Simulation summary

crystal	case	functional	remark	result
chlorinated α-Al2O3(0001), with 5.1 terminal Cl and 5.1 bridging OH per nm²	recoil ejection of OH from the surface, surface-normal impulse toward the vacuum on all of OH, linked to the slab by 3 O–Al bonds, its O located 2.63 Å below the uppermost atom, 1.37 nm² cell at 0 K	r2SCAN	-	mean length of its O-Al bonds to the surface (before the kick) 1.96 Å; O-H bond length within the group (before the kick) 0.98 Å; total Bader charge of the group (before the kick) -0.87 e; Bader charge of the kicked O (before the kick) -1.55 e; mean Bader charge of the Al bonded to it (before the kick) 2.49 e
SiH3(NMe2) adsorbed on bare Si(111), with adatoms and rest atoms (2×2)	coverage 0.65 per nm², reacted: split into SiH3 (on Si) and C2H6N (on Si), 1 Si-N bond opened	ωB97M-V//r²SCAN+rVV10	the same calculation in r2SCAN+rVV10 missed its lab check; other products may be lower	reactive adsorption energy from the gas (negative if exothermic) -2.27 eV